CdCl2-type cadmium dibromide, nanosheet, 5-layer
functional: MACE-MPA-0+D3(BJ) (machine-learned potential)
cleavage energy E_cl: 0.22 J m⁻²

Hf2Ru6B (space group Fm-3m)
functional: HSE06
DOS near E_F (about ±0.4 eV): 0.766 states/eV per atom

YCo2Ga2 (space group #139), tantalum-on-yttrium substitution, site fraction 1/5
functional: PET-OMAD-S (machine-learned potential)
ΔE_sub: 2.55 eV

(10-11)-oriented Au3Ag2Sn3 surface (space group #193), film thickness 11.2 Å
functional: HISS
DOS near E_F (about ±0.2 eV): 0.257 states/eV per atom

radium telluride (RaTe), film with its surfaces parallel to the (110) planes, ~13 Å thick, outermost Ra replaced by Sr
functional: HSE06
computed band gap E_g: 2.01 eV

(100)-oriented HfRuPtSi2 surface (space group #119), film thickness 3.9 Å
functional: r2SCAN+rVV10+SOC
remark: doubtful
DOS near E_F (about ±0.2 eV): 0.368 states/eV per atom

Ca2PtPd3Al4 (space group #115), neutral vacant aluminum site (site 3 of 3), supercell of 30 atoms
functional: HSE06
DOS near E_F (about ±0.4 eV): 0.357 states/eV per atom

MgPbSe2 (space group R3m), (11-20) surface, 6.0 Å film
functional: PBEsol
specific surface energy: 0.46 J m⁻²